## OH-terminated amorphous SiO2 (4.1 OH nm⁻²), MoO2Cl2 adsorbed on a full inhibitor layer of 1,2,4-triazole (bound by triazole + OH* → C2H2N3* + H2O; 3.4 per nm²), less one molecule per cell,, surface cell area 1.45 nm², p = 10 Pa
transition-state theory on HSE06-D3(BJ)//r²SCAN+rVV10 results
remark: not checked against measurements; one patch of a glass that a learned potential made; the slab has a lower form; with estimated vibrations
log10 θ_mol,eq (fractional, non-reactive) at 400 °C: -5.2